interstitial H beneath the N-terminated (10-11) surface of ε-TaN, H areal density 1.2 nm⁻², energetically preferred site in the top 2.15 Å of the solid | r²SCAN+rVV10 on rescaled rev-vdW-DF2 geometries (remark: the same calculation in rev-vdW-DF2 missed its lab check on pure metals) | H solution energy relative to half a gas-phase H2 molecule (negative if exothermic): 0.34 eV | energy relative to adsorbed H: 1.36 eV